Calculated properties

At the r2SCAN meta-GGA level, HfNd2N3 (P-3m1) (remark: 4f moments left out) shows a net magnetic moment μ of 0.00 Bohr magnetons per atom. According to r2SCAN meta-GGA, the (010) surface of Ti2TaO2N (C2/m) has an E_vac − EF of 2.93 eV.